Calculated properties

Cu3NiCo (Imm2, orthorhombic), +1.8% shear strain between [001] and [010] | PBEsol | net magnetic moment: 0.37 μB per atom
Fe3PtNi2 (Pmma) | rSCAN | net magnetic moment: 1.72 μB per atom